DFT results

monoclinic hafnium zirconium gallium silicide (Hf2Zr2GaSi) (space group C2) | DFT (PBEsol) | formation energy per atom -0.64 eV/atom
triclinic Sn5GeSi2C4 (space group P1) | r2SCAN meta-GGA | calculated energy band gap 0.00 eV